| Crystal | Space group | Method | Remark | Alloy formation enthalpy from the Amm2 parent compounds CrNi5 and CrMn5 [meV per atom] |
|---|---|---|---|---|
| Cr1 Mn1 Ni4 | Amm2 | BEEF-vdW | doubtful: it includes the strain energy of another functional's geometry | -16.60 |